Calculated properties

compound & case & functional & remark & initial-state indium 1s core-electron binding energy minus its mean value in the film without defects [eV] & initial-state contribution to the In 1s binding energy shift, referenced to the same atom with no defect present [eV] \\
\hline
InGaZnO₄ in a low-density amorphous state at 4.75 g/cm³ & In atom (neighbours O at 2.13, 2.14, 2.14, 2.23 and 2.29 Å; H at 1.90 Å; nearest metal Zn at 2.99 Å; 1.9 Å from the defect) at interstitial H (charge -1; as H on metal; nearest metals In at 1.9 Å, In at 1.9 Å, Ga at 3.2 Å, Ga at 3.2 Å and Zn at 3.3 Å) & DFT-r2SCAN & not checked against measurements; a learned potential made the glass; usually not the lowest form at this charge; includes a lasting rearrangement of the glass; without the cell's charged background, about 0.2 eV higher per unit of positive charge; with the core hole its sign may differ & -0.16 & -0.12 \\